We ran r²SCAN on Na2AlH5 (P4/mmm, #123) and found that its hole effective mass (harmonic mean over directions) is 0.927 m₀ and its median optical excitation energy is 7.655 eV.

When ScTi2NiO6 (R3) is calculated with MS0, the max. atomic spin moment m_s is 1.693 μ_B.

We ran PBEsol on Hf2Zr4FeSn2 (Amm2, #38) and found that its a-axis lattice constant is 3.398 Å, its b lattice parameter is 13.70 Å, its lattice constant c is 7.931 Å, its density ρ is 9.134 g/cm3 and its mean nearest-neighbour distance is 2.792 Å.

When Cr2Ru (P-3m1) is calculated with PBEsol (remark: doubtful), the average DOS within approximately ±0.2 eV of the Fermi level is 1.265 states/eV per atom, the spin polarisation near the Fermi level is 31.09 %, the isotropic shear modulus μ (Hill approximation) is 91.09 GPa, the VRH-averaged elastic modulus E is 242.4 GPa, the elastic tensor component C11 is 348.7 GPa and the elastic tensor component C12 is 192.9 GPa.